Calculated properties

crystal  space group  system  functional  remark  result
Cd₆SeSTe₄  C2  -  rVV10  -  DOS within ~0.4 eV of EF 0.096 states/eV per atom
CoFeTiSi  F4̄3m  +1.5% isotropic strain within the (001) plane  PBEsol+DMFT  -  max. long-lived d moment (PM state) 0.505 Bohr magnetons; max. instantaneous d moment 1.699 Bohr magnetons; quasiparticle mass renormalisation 1.782
ordered Mg₀.₅Zn₀.₅Hf₀.₂₅Zr₁.₇₅  I4mm  +3% uniaxial strain parallel to [001]  r2SCAN  -  atomic volume 21.9 Å³ per atom
ordered BeSn₀.₅Ge₀.₅P₂  I4̄  -1% isotropic strain within the (001) plane  PET-OMat-S+D3(BJ) (machine-learned potential)  without LO-TO splitting  highest optical phonon frequency at Γ 642 cm⁻¹
Sn₂CaSb  P4/mmm  -4.5% (001) biaxial strain, out-of-plane dimension fixed  PBEsol  -  lowest zone-centre optic mode frequency (negative when imaginary) 76.93 cm⁻¹
VZrHf₂N₂  Pm  lattice fixed to that of Hf₂TiVN₂  PBEsol  -  DOS within ~0.2 eV of EF 0.430 states/eV per atom; orientationally averaged unscreened plasma frequency 3.108 eV; ρ × λ (directional average) 18.90 10⁻¹⁶ Ω m²
Heusler ZrPd2Al  Fm-3m  -  PBEsol+DMFT  -  max. long-lived d moment (PM state) 0.031 Bohr magnetons; max. instantaneous d moment 0.776 Bohr magnetons; quasiparticle mass renormalisation 1.014
BaSrCa2P2O  I4mm  -1% uniaxial strain along [001]  PBEsol  -  energy relative to the unstrained structure 0.677 meV per atom; uniaxial stress σ (positive in tension) -0.925 GPa
In₃V₂Nb  C2/m  -  rev-vdW-DF2  -  atomic volume 17.9 Å³ per atom
rhombohedral Al₄C₃  R3̄m  uniaxial ε_[112̄0] = +2.4%, ε⊥ = 0  PET-OMAD-S (machine-learned potential)  -  energy relative to the unstrained structure 6.135 meV per atom; uniaxial stress σ (positive in tension) 6.961 GPa
ordered Mg₀.₇₅Cd₀.₂₅Te₀.₅S₀.₅  Cmm2  -  LDA  -  longitudinal wave speed cL in a polycrystal 4.240 km/s; aggregate shear-wave velocity VS 1.968 km/s; Debye temperature derived from elastic moduli 219.7 K
HgSnGaF6  P3  -  rVV10  without LO-TO splitting  highest optical phonon frequency at Γ 478 cm⁻¹